Computed values

formula; space group; functional; remark; formation energy from the elements [eV atom⁻¹]; experiment
Ta3Si; I-4, no. 82; optB88-vdW; doubtful: it includes the strain energy of another functional's geometry; -0.35; Ta3Si (P42/n): formation enthalpy -36.9 kcal/mol (298 K)
V4O2H7F; P1; r2SCAN meta-GGA; -; -0.82; -
LaYZn2In2; P-3m1, no. 164; vdW-DF3-opt2; doubtful: it includes the strain energy of another functional's geometry; -0.49; -
Cu3BiSe4; Pmn21; r2SCAN meta-GGA; -; -0.22; -
Bi2GeO5; Cmc21, no. 36; r2SCAN meta-GGA; -; -1.56; -
Rh6Al2B; Fm-3m, no. 225; r2SCAN+SOC; -; -0.55; -
Hf3ZrCo4Ni4Zn4; P-43m; MS-B86bl; doubtful: it includes the strain energy of another functional's geometry; -0.34; -
ordered ZrS0.5SeTe0.5; Cm, no. 8; rVV10; -; -1.28; -
AgCu7; I4/mmm, no. 139; DFT-LDA; doubtful: it includes the strain energy of another functional's geometry; 0.05; -
Fe6Co; R-3, no. 148; DFT-LDA; doubtful: it includes the strain energy of another functional's geometry; 0.02; -
Mg3ZnN; Pm-3m, no. 221; DFT-LDA; -; -0.44; -
tetragonal Ru2Si3; P-4c2, no. 116; WC; doubtful: it includes the strain energy of another functional's geometry; -0.63; -
YScAl2O6; Pmn21, no. 31; HSE06 hybrid DFT; -; -3.44; -
Sn3SSe5; P31m; r2SCAN+D3(BJ); -; -0.46; -
Mg2Hf2Ti; I4/mmm; r2SCAN+SOC; doubtful: it includes the strain energy of another functional's geometry; 0.02; -
CsRbMgI4; I4mm, no. 107; DFT (PBEsol); -; -1.51; -
Ti2Co3NiSiGe3; P1, no. 1; r2SCAN meta-GGA; -; -0.32; -
Cu2O; Cmcm, no. 63; r2SCAN+rVV10; -; -0.39; Cu2O (Pn-3m): formation enthalpy -167.5 kJ/mol, or -0.5787 eV/atom (298 K)
Sr4Mg5La; P4/mmm; rMS-RPBEl; doubtful: it includes the strain energy of another functional's geometry; -0.04; -
Au3In5Sb; Imm2, no. 44; DFT-LDA; doubtful: it includes the strain energy of another functional's geometry; -0.14; -
Mg2GeSi2O8; C2/m, no. 12; r2SCAN meta-GGA; -; -2.71; -
Li2CaY3S6; C2/m, no. 12; r2SCAN meta-GGA; -; -2.23; -
In2SnO5; Cmcm, no. 63; DFT-LDA; doubtful: it includes the strain energy of another functional's geometry; -1.94; -
SrGaNbO5; C2/c, no. 15; SevenNet-0 (machine-learned potential); -; -2.58; -